First-principles data

Q: What does HSE06 (partly with r2SCAN force constants) + T-matrix and Boltzmann transport give for Be replacing C (Be_C) in β-SiC (charge +4, Be relaxed off the site, like an interstitial beside a vacancy, no free-carrier scattering, 1e20 defects/cm³) (remark: the same calculation in r2SCAN missed its lab check on dopants that give free carriers; the defect's scattering is probably a little low; from a small supercell, whose images affect the defect strongly)?
A: The average phonon-defect scattering rate at 2 THz is 0.31 ns⁻¹, the average phonon-defect scattering rate at 3 THz is 2.0 ns⁻¹, the average phonon-defect scattering rate at 4 THz is 10 ns⁻¹, the average phonon-defect scattering rate at 6 THz is 280 ns⁻¹, the average phonon-defect scattering rate at 8 THz is 150 ns⁻¹ and the average phonon-defect scattering rate at 12 THz is 130 ns⁻¹.

Q: What does HSE06 (partly with r2SCAN force constants) + T-matrix and Boltzmann transport give for Ge replacing Ga (Ge_Ga) in corundum-type Ga2O3 (charge +1, no free-carrier scattering, 1e20 defects/cm³) (remark: the same calculation in r2SCAN missed its lab check on dopants that give free carriers; the defect's scattering is probably a little low)?
A: The average phonon-defect scattering rate at 1.5 THz is 0.091 ns⁻¹, the average phonon-defect scattering rate at 2 THz is 0.45 ns⁻¹, the average phonon-defect scattering rate at 3 THz is 5.4 ns⁻¹, the average phonon-defect scattering rate at 4 THz is 24 ns⁻¹, the average phonon-defect scattering rate at 6 THz is 15 ns⁻¹ and the average phonon-defect scattering rate at 8 THz is 40 ns⁻¹.

Q: What does r2SCAN + T-matrix and Boltzmann transport give for a substitutional W dopant (W_C) in diamond (C) (neutral, 2 unpaired electrons, 1e20 defects/cm³) (remark: this method missed its lab check; leaves out scattering by the defect's spin or reorientation)?
A: The average phonon-defect scattering rate at 4 THz is 470 ns⁻¹, the average phonon-defect scattering rate at 6 THz is 81 ns⁻¹, the average phonon-defect scattering rate at 8 THz is 44 ns⁻¹, the average phonon-defect scattering rate at 12 THz is 71 ns⁻¹, the average phonon-defect scattering rate at 16 THz is 160 ns⁻¹ and the average phonon-defect scattering rate at 24 THz is 130 ns⁻¹.